Simulation summary

According to transition-state theory on rev-vdW-DF2//r2SCAN+rVV10 (no better than guessing on published processes), the initial uptake of MoO2Cl2 after the inhibitor pyridine (100 Pa; a layer with a one-molecule gap in each cell wherever it stays) on clean copper (111) versus OH-terminated amorphous HfO2 (6.7 OH/nm²) (precursor pressure of 10 Pa) (remark: this method missed its lab check on sticking probabilities; first steps on ideal surfaces, not a film's selectivity; one patch of a glass that a learned potential made; the limits are for a further step that takes 1 s or no time; this approach missed its lab check on selectivity) has a lower bound on the uptake rate on Cu(111) relative to that on HfO2 at 250 °C, as log10 of -6.0, a lower bound on the uptake rate on Cu(111) relative to that on HfO2 at 400 °C, as log10 of -8.4, a lower bound on the uptake rate on Cu(111) relative to that on HfO2 at 550 °C, as log10 of -9.5, an upper limit of log10(R_Cu(111)/R_HfO2) for uptake at 250 °C of 0.0, an upper limit of log10(R_Cu(111)/R_HfO2) for uptake at 400 °C of -0.1 and an upper limit of log10(R_Cu(111)/R_HfO2) for uptake at 550 °C of -0.1.